Calculated properties

Hf2ZrN2 (hafnium zirconium nitride) in R-3m, (0001) slab by r²SCAN+rVV10 -> surface energy 2.83 J/m²
LaRuSi in P4/nmm, (001) surface by r²SCAN+rVV10 -> work function 2.47 eV
cementite (Fe3C) in Pnma by r²SCAN -> largest atomic moment 2.45 μB, magnetisation 2.11 T, size of the spin polarisation at Fermi level 42 %, lead of parallel spins over the best other order 130 meV per magnetic atom; vs lab value: saturation magnetisation 1.24 T (cementite)
In4CdAs4Se in R3m, hydrogen at an interstitial site by the study of a defect (r²SCAN+rVV10, against HSE06's band edges) -> defect's formation energy in mid-gap, under the growth that favours it 1.21 eV
distorted infinite-layer FeCaO2, iron self-interstitial by r²SCAN+U -> binding energy of one added Fe atom -4.80 eV, volume that one added Fe atom takes up 12.1 Å³, change of the cell's net moment with one Fe atom added 2 μB
Zn15SiO16 in Cm by B3LYP -> volume 12.4 Å³ per atom
Pd40Mg8Sb7P in I4/mmm by r²SCAN -> magnetic moment 0.00 μB per atom
Fe-Ga compound Fe2Ga3 in P-3m1, (11-20) slab by RPBE -> adsorption energy of whole N2 in RPBE -0.33 eV
K3BP2 in C2/c, (001) surface by r²SCAN+rVV10 -> surface energy 0.36 J/m²
Mg2CdZnS4 (magnesium cadmium zinc sulfide) in I-42m by HSE06 -> theoretical band gap 3.44 eV
LaCoGe2 (lanthanum cobalt germanide) in Cmcm by r²SCAN -> shear modulus 54 GPa, Young's modulus 136 GPa
N-melilite (Y2Si3O3N4) by HSE06 -> volume 11.7 Å³ per atom